Calculated properties

1. Na2Mg2CSe [Pmm2], on the lattice of Na2Mg2CTe: DFT-PBEsol DOS within ~0.2 eV of EF 0.081 states/eV per atom
2. Bi2RuFeO6 [C2/m]: r²SCAN+rVV10 net magnetic moment μ 0.60 μ_B/atom
3. In₂TeSe [R3m]: optB88-vdW formation energy per atom -0.44 eV/atom
4. SrCo₂ [Fd3̄m], keeping the SrRh₂ lattice: DFT (LDA) DOS within ~0.2 eV of EF 1.668 states/eV per atom, DOS spin polarization near EF -75.06 %, maximum site-projected spin moment 1.447 μ_B
5. CoNiCuSn [P2₁/m], -1.5% strain applied along the [001] axis: MACE-MPA-0 (machine-learned potential) ΔE vs. the undeformed cell 1.762 meV per atom, σ (uniaxial, tension positive) -2.948 GPa
6. Mg₂Zn₃Se₂Te₃ [R3m]: PET-OMAD-S (machine-learned potential) c44 15.52 GPa, Poisson's ratio (Voigt–Reuss–Hill average) 0.329, isotropic aggregate VP 3.845 km/s, isotropic aggregate VS 1.943 km/s, Debye temperature derived from elastic moduli 215.1 K
7. BiSb₃SeTe₅ [R3m], under uniaxial strain of +3% in the [11̄00] direction, other dimensions fixed: PBE+D3(BJ) ΔE vs. the undeformed cell 6.611 meV per atom, σ (uniaxial, tension positive) 2.207 GPa
8. KLiSe [P4/nmm], +0.8% strain applied along the [100] axis: r²SCAN+D3(BJ) ΔE vs. the undeformed cell 0.231 meV per atom, σ (uniaxial, tension positive) 0.388 GPa
9. W₃Ru [P2/m]: PET-OMat-S (machine-learned potential) volume per atom 15.7 A^3/atom
10. P-AuBr, (001) plane strained biaxially by +2.4%, remaining dimensions unchanged: r²SCAN+D3(BJ) conduction-band effective mass 0.73 mₑ
11. Li₃Zn [Fm3̄m]: DFT-PBEsol softest optical mode frequency at q = 0 (negative if unstable) 183.2 cm⁻¹
12. FeSe [P63mc]: DFT (LDA) DOS within ~0.2 eV of EF 0.800 states/eV per atom, ⟨vF⟩ 2.586 10⁵ m/s, DOS spin polarization near EF -24.31 %, maximum site-projected spin moment 1.310 μ_B
13. NbTa2O6 [P-3m1], +2.4% biaxial strain in the (0001) plane: DFT-PBE volume per atom 10.5 A^3/atom
14. BiPN₂F₂, atomically thin sheet: PBE+D3 valence band maximum below the vacuum level 5.28 eV
15. HfWCN [P3m1]: MACE-MPA-0 (machine-learned potential) volume per atom 11.2 A^3/atom
16. InGaAl₂N₄ [P3m1], +2% isotropic strain within the (112̄0) plane: DFT-PBEsol lattice parameter a 3.261 angstrom, c-axis lattice parameter 21.55 angstrom, density ρ 5.010 g/cm^3, average nearest-neighbor distance 1.948 angstrom, smallest first-neighbour distance of indium 2.085 angstrom, maximum distance from In to its first-shell neighbors 2.210 angstrom
17. B6N5Sb [R32]: PBE0@PBE calculated bandgap energy 2.22 eV
18. PbSnSTe [R3m]: PET-OMAD-S (machine-learned potential) (remark: without LO-TO splitting) maximum zone-center phonon frequency (no LO-TO splitting) 165 cm⁻¹
19. Ge5Si3 [P3m1], +1.5% biaxial strain in the (0001) plane, other dimensions held: Tersoff (force field) (remark: without LO-TO splitting) maximum zone-center phonon frequency (no LO-TO splitting) 426 cm⁻¹
20. ScInN2 [P3m1]: PET-MAD-S 1.6 (machine-learned potential) volume per atom 15.0 A^3/atom
21. CdZnSn₂O₆ [R3]: DFT-PBE formation energy per atom -1.43 eV/atom
22. Pt₂SbAs [P6̄m2], -2% isotropic strain within the (0001) plane: DFT-PBEsol lattice parameter a 3.953 angstrom, c-axis lattice parameter 5.560 angstrom, density ρ 12.95 g/cm^3, average nearest-neighbor distance 2.662 angstrom, smallest first-neighbour distance of arsenic 2.652 angstrom, maximum distance from As to its first-shell neighbors 2.652 angstrom
23. Ru2PdNiSi4 [Pm]: SCAN (remark: doubtful) DOS within ~0.2 eV of EF 0.161 states/eV per atom
24. MnSb₄ [C2/m]: DFT-PBEsol density ρ 6.967 g/cm^3, average nearest-neighbor distance 2.572 angstrom, lattice parameter a 11.86 angstrom, lattice parameter b 4.059 angstrom, c-axis lattice parameter 5.709 angstrom, angle β between the conventional lattice vectors a and c 109.9 deg